First-principles data

| Compound | Space group | Method | Average volume per atom [Å3/atom] |
|---|---|---|---|
| Cd₇MgSe₈ | P3m1, No. 156 | PET-OMat-S (machine-learned potential) | 29.5 |